Calculated properties

Formula & Symmetry & Case & Method & Remark & Result \\
\hline
Hf1 O4 V1 & C2/m, monoclinic & +2.4% biaxial strain in the (001) plane, other dimensions held & r2SCAN & doubtful & hole eff. mass (directional harmonic avg.) 3.779 m_0 \\
B1 O2 Se1 Y1 & Cmc2$_{1}$, orthorhombic & -1.2% uniaxial strain along [010] & r2SCAN & doubtful & hole eff. mass (directional harmonic avg.) 0.745 m_0 \\
F1 Nb1 O3 Tl2 & I4mm, tetragonal & -1.5% uniaxial strain along [100] & PBEsol & doubtful & hole eff. mass (directional harmonic avg.) 0.833 m_0 \\
Na2 Si1 Sr1 Te4 & I222, orthorhombic & - & WC & - & hole eff. mass (directional harmonic avg.) 0.675 m_0 \\
ordered Mg$_{0.5}$Cd$_{0.5}$TlF$_{3}$ & P4/mmm, tetragonal & at 6 GPa & GAM & doubtful & hole eff. mass (directional harmonic avg.) 1.783 m_0 \\
Al1 Cl6 La1 & C2, monoclinic & - & r2SCAN+D3(BJ) & doubtful & hole eff. mass (directional harmonic avg.) 1.949 m_0 \\
C$_{18}$H$_{14}$O$_{2}$Te$_{2}$ & P-1, triclinic & - & r2SCAN+D3(BJ) & doubtful & hole eff. mass (directional harmonic avg.) 0.694 m_0 \\
C$_{14}$H$_{20}$MnN$_{2}$S$_{10}$ & P-1, triclinic & - & r2SCAN+D3(BJ) & - & hole eff. mass (directional harmonic avg.) 1.625 m_0; VRH shear modulus G 4.92 GPa; aggregate Young's modulus Y (VRH) 12.86 GPa; maximum site-projected spin moment 4.491 μ_B; Poisson's ratio (Voigt–Reuss–Hill average) 0.305 \\
Lu2ScAlO6 & C2/m & - & N12 & - & hole eff. mass (directional harmonic avg.) 1.242 m_0 \\
C$_{6}$H$_{8}$B$_{2}$Te$_{4}$ & P-1, triclinic & - & LDA & - & hole eff. mass (directional harmonic avg.) 1.529 m_0 \\
Ba1 O6 Pb1 Te1 & P312, trigonal & - & r2SCAN+D3(BJ) & doubtful & hole eff. mass (directional harmonic avg.) 5.678 m_0 \\
ordered KAlS$_{1.5}$Te$_{0.5}$ & C2, monoclinic & - & HSE06 & doubtful & hole eff. mass (directional harmonic avg.) 2.717 m_0 \\
Sr3In3Ge2TaO14 & P321 & - & r2SCAN & doubtful & hole eff. mass (directional harmonic avg.) 4.536 m_0 \\
Mg2 Se4 Sn1 & Cmc2$_{1}$, orthorhombic & - & MVS & - & hole eff. mass (directional harmonic avg.) 0.716 m_0 \\
CsNa2SbSe4 & I-42m & - & r2SCAN & - & hole eff. mass (directional harmonic avg.) 1.687 m_0 \\
rutile SnO2 & P42/mnm & -2.25% biaxial strain in the (100) plane, other dimensions held & TASK & - & hole eff. mass (directional harmonic avg.) 1.432 m_0 \\